Computed values

PET-OMat-S (machine-learned potential) run on ordered Sb2Se0.5Te2.5 (No. 12) finished: Hill shear modulus = 12.69 GPa, E_VRH = 31.60 GPa, ν (Hill average) = 0.245, longitudinal acoustic velocity (polycrystalline average) = 2.542 km/s, transverse wave speed cT in a polycrystalline solid = 1.477 km/s, Debye temperature (elastic) = 150.1 K
GGA-PBEsol run on Tl3IBr2 (Immm) finished: Hill shear modulus = 7.04 GPa, E_VRH = 18.88 GPa, ν (Hill average) = 0.340, longitudinal acoustic velocity (polycrystalline average) = 2.083 km/s, transverse wave speed cT in a polycrystalline solid = 1.025 km/s
PET-OMat-S+D3(BJ) (machine-learned potential) run on ordered Na0.75Li0.25CuS (No. 12) finished: Hill shear modulus = 31.66 GPa, E_VRH = 79.61 GPa, highest Γ-point phonon frequency of the simulation cell = 362.2 1/cm, excess enthalpy over a mechanical mixture of P63/mmc NaCuS and P63/mmc LiCuS = 9.523 meV per atom, ν (Hill average) = 0.257, longitudinal acoustic velocity (polycrystalline average) = 4.938 km/s
GGA-PBEsol run on ordered CaGa2Se1.5S2.5 (No. 6) finished: Hill shear modulus = 24.40 GPa, E_VRH = 61.13 GPa, highest Γ-point phonon frequency of the simulation cell = 382.1 1/cm, excess enthalpy over a mechanical mixture of Cccm CaGa2S4 and Cccm CaGa2Se4 = 5.772 meV per atom, ν (Hill average) = 0.253, longitudinal acoustic velocity (polycrystalline average) = 4.303 km/s
PET-MAD-S 1.6 (machine-learned potential) run on Pb3CdSSe3 (No. 8) finished: Hill shear modulus = 21.36 GPa, E_VRH = 56.34 GPa, ν (Hill average) = 0.319, longitudinal acoustic velocity (polycrystalline average) = 3.236 km/s, transverse wave speed cT in a polycrystalline solid = 1.668 km/s, Debye temperature (elastic) = 185.1 K
PET-OMat-S (machine-learned potential) run on Ni2AgAl3 (No. 123) finished: Hill shear modulus = 52.32 GPa, E_VRH = 138.5 GPa, second-order elastic constant C11 = 184.1 GPa, second-order elastic constant C12 = 106.9 GPa, second-order elastic constant C13 = 111.2 GPa, second-order elastic constant C33 = 154.2 GPa
PET-OMat-S (machine-learned potential) run on Cu7Ge (No. 225) finished: Hill shear modulus = 41.07 GPa, E_VRH = 111.0 GPa, second-order elastic constant C11 = 153.4 GPa, second-order elastic constant C12 = 109.1 GPa, second-order elastic constant C44 = 62.07 GPa, ν (Hill average) = 0.351
EAM (force field) run on Pt4Ag3 (I4/mmm) finished: Hill shear modulus = 48.82 GPa, E_VRH = 132.9 GPa, second-order elastic constant C11 = 291.2 GPa, second-order elastic constant C12 = 120.8 GPa, second-order elastic constant C13 = 131.9 GPa, second-order elastic constant C33 = 157.8 GPa
GGA-PBEsol run on β-molybdenum disilicide (No. 180) finished: Hill shear modulus = 159.1 GPa, E_VRH = 385.0 GPa, second-order elastic constant C11 = 435.6 GPa, second-order elastic constant C12 = 80.70 GPa, second-order elastic constant C13 = 130.5 GPa, second-order elastic constant C33 = 441.8 GPa [expt.: MoSi2 (I4/mmm): Young's modulus 407 GPa (ceramic, 5% porosity); MoSi2 (tetragonal, I4/mmm): shear modulus 166.5 GPa (sample density 6.041 g/cm3, about 97% dense)]
MACE-MPA-0 (machine-learned potential) run on VNbCN (No. 129) (remark: doubtful: it relaxed to a cell whose proportions differ from the given one's by over 8%) finished: Hill shear modulus = 106.1 GPa, E_VRH = 277.8 GPa, second-order elastic constant C11 = 518.9 GPa, second-order elastic constant C12 = 250.0 GPa, second-order elastic constant C13 = 162.9 GPa, second-order elastic constant C33 = 230.7 GPa
PET-OMAD-S (machine-learned potential) run on Cd2Hg4Te3SSe2 (No. 1) finished: Hill shear modulus = 12.99 GPa, E_VRH = 35.58 GPa, highest Γ-point phonon frequency of the simulation cell = 248.5 1/cm, excess enthalpy over a mechanical mixture of Cmc21 CdHg2S2Se and Cmc21 CdHg2Te2Se = 7.165 meV per atom, ν (Hill average) = 0.370, longitudinal acoustic velocity (polycrystalline average) = 2.954 km/s
PET-OMat-S (machine-learned potential) run on BePbPAs (No. 24) finished: Hill shear modulus = 34.74 GPa, E_VRH = 87.10 GPa, ν (Hill average) = 0.253, longitudinal acoustic velocity (polycrystalline average) = 4.208 km/s, transverse wave speed cT in a polycrystalline solid = 2.418 km/s, Debye temperature (elastic) = 283.2 K
GGA-PBEsol run on LiFeHf2O6 (No. 146) finished: Hill shear modulus = 59.91 GPa, E_VRH = 157.1 GPa, second-order elastic constant C11 = 257.3 GPa, second-order elastic constant C12 = 120.5 GPa, second-order elastic constant C13 = 74.30 GPa, second-order elastic constant C33 = 211.7 GPa
MACE-MPA-0 (machine-learned potential) run on Zr3CuZn2 (No. 99) finished: Hill shear modulus = 35.95 GPa, E_VRH = 94.96 GPa, second-order elastic constant C11 = 123.0 GPa, second-order elastic constant C12 = 60.50 GPa, second-order elastic constant C13 = 78.08 GPa, second-order elastic constant C33 = 116.5 GPa
GFN1-xTB (tight binding) run on In4NPAs2 (No. 156) finished: Hill shear modulus = 11.11 GPa, E_VRH = 31.31 GPa, second-order elastic constant C11 = 78.65 GPa, second-order elastic constant C12 = 46.31 GPa, second-order elastic constant C13 = 40.58 GPa, second-order elastic constant C33 = 102.3 GPa
rigid-ion Morse (force field) run on TiSiO4 (Pnc2) (remark: doubtful: it relaxed to a cell whose proportions differ from the given one's by over 8%) finished: Hill shear modulus = 96.45 GPa, E_VRH = 244.2 GPa, ν (Hill average) = 0.266, longitudinal acoustic velocity (polycrystalline average) = 8.751 km/s, transverse wave speed cT in a polycrystalline solid = 4.941 km/s, Debye temperature (elastic) = 764.5 K
GGA-PBEsol run on Mg4NbBiN6 (Cm) finished: Hill shear modulus = 50.49 GPa, E_VRH = 132.4 GPa, ν (Hill average) = 0.311, longitudinal acoustic velocity (polycrystalline average) = 6.157 km/s, transverse wave speed cT in a polycrystalline solid = 3.227 km/s
GGA-PBEsol run on Ba2PdAuP2 (No. 187) finished: Hill shear modulus = 34.91 GPa, E_VRH = 90.15 GPa, second-order elastic constant C11 = 136.9 GPa, second-order elastic constant C12 = 68.11 GPa, second-order elastic constant C13 = 37.32 GPa, second-order elastic constant C33 = 103.9 GPa
SevenNet-l3i5+D3(BJ) (machine-learned potential) run on BeZnI2Br2 (C2) finished: Hill shear modulus = 5.03 GPa, E_VRH = 12.95 GPa, highest Γ-point phonon frequency of the simulation cell = 476.8 1/cm, excess enthalpy over a mechanical mixture of I222 BeZnI4 and I222 BeZnBr4 = 3.632 meV per atom, ν (Hill average) = 0.287
SevenNet-l3i5 (machine-learned potential) run on Hf3C2N (No. 139) finished: Hill shear modulus = 155.9 GPa, E_VRH = 388.4 GPa, second-order elastic constant C11 = 457.2 GPa, second-order elastic constant C12 = 181.9 GPa, second-order elastic constant C13 = 132.4 GPa, second-order elastic constant C33 = 486.0 GPa
PET-OMAD-S+D3(BJ) (machine-learned potential) run on ordered GaP0.8As0.2 (No. 119) finished: Hill shear modulus = 44.29 GPa, E_VRH = 112.5 GPa, second-order elastic constant C11 = 149.5 GPa, second-order elastic constant C12 = 33.19 GPa, second-order elastic constant C13 = 61.82 GPa, second-order elastic constant C33 = 120.4 GPa
PET-OMat-S (machine-learned potential) run on Pt3Pd3Ag3AlIn2 (No. 35) finished: Hill shear modulus = 41.72 GPa, E_VRH = 113.1 GPa, ν (Hill average) = 0.356, longitudinal acoustic velocity (polycrystalline average) = 3.894 km/s, transverse wave speed cT in a polycrystalline solid = 1.843 km/s, Debye temperature (elastic) = 241.4 K
GGA-PBEsol run on Pb3SnSe3Te (No. 160) finished: Hill shear modulus = 28.84 GPa, E_VRH = 72.74 GPa, second-order elastic constant C11 = 88.04 GPa, second-order elastic constant C12 = 25.09 GPa, second-order elastic constant C13 = 39.72 GPa, second-order elastic constant C33 = 71.56 GPa
PET-OMat-S (machine-learned potential) run on V3Cr5 (No. 123) finished: Hill shear modulus = 70.28 GPa, E_VRH = 190.1 GPa, second-order elastic constant C11 = 383.3 GPa, second-order elastic constant C12 = 131.1 GPa, second-order elastic constant C13 = 131.9 GPa, second-order elastic constant C33 = 374.4 GPa
GGA-PBEsol run on KAuCl2 (No. 194) finished: Hill shear modulus = 1.45 GPa, E_VRH = 4.15 GPa, second-order elastic constant C11 = 11.55 GPa, second-order elastic constant C12 = 7.51 GPa, second-order elastic constant C13 = 10.70 GPa
PET-OMAD-S (machine-learned potential) run on SrPtSi3 (No. 107) finished: Hill shear modulus = 48.36 GPa, E_VRH = 124.8 GPa, second-order elastic constant C11 = 148.4 GPa, second-order elastic constant C12 = 66.06 GPa, second-order elastic constant C13 = 75.14 GPa, second-order elastic constant C33 = 166.7 GPa
r²SCAN run on MgSnN2 (P3m1) finished: Hill shear modulus = 63.48 GPa, E_VRH = 163.5 GPa, second-order elastic constant C11 = 233.2 GPa, second-order elastic constant C12 = 96.55 GPa, second-order elastic constant C13 = 73.02 GPa, second-order elastic constant C33 = 210.6 GPa
SevenNet-l3i5 (machine-learned potential) run on LaPbO2Cl (No. 107) finished: Hill shear modulus = 12.11 GPa, E_VRH = 31.47 GPa, second-order elastic constant C11 = 81.60 GPa, second-order elastic constant C12 = 35.48 GPa, second-order elastic constant C13 = 11.04 GPa, second-order elastic constant C33 = 20.77 GPa
PET-MAD-S 1.6 (machine-learned potential) run on ScZr4In (No. 65) finished: Hill shear modulus = 30.70 GPa, E_VRH = 80.84 GPa, ν (Hill average) = 0.317, longitudinal acoustic velocity (polycrystalline average) = 4.261 km/s, transverse wave speed cT in a polycrystalline solid = 2.207 km/s, Debye temperature (elastic) = 258.5 K
PET-MAD-S 1.6 (machine-learned potential) run on KScGeBr3Cl3 (No. 1) finished: Hill shear modulus = 5.06 GPa, E_VRH = 13.60 GPa, ν (Hill average) = 0.344, longitudinal acoustic velocity (polycrystalline average) = 2.705 km/s, transverse wave speed cT in a polycrystalline solid = 1.319 km/s, Debye temperature (elastic) = 139.1 K
MACE-MPA-0 (machine-learned potential) run on MgHfGa2 (No. 123) finished: Hill shear modulus = 54.55 GPa, E_VRH = 135.9 GPa, second-order elastic constant C11 = 141.0 GPa, second-order elastic constant C12 = 53.20 GPa, second-order elastic constant C13 = 66.18 GPa, second-order elastic constant C33 = 149.8 GPa
optPBE-vdW run on BaPtF6 (R-3m) finished: Hill shear modulus = 23.39 GPa, E_VRH = 61.40 GPa, second-order elastic constant C11 = 84.47 GPa, second-order elastic constant C12 = 39.57 GPa, second-order elastic constant C13 = 32.54 GPa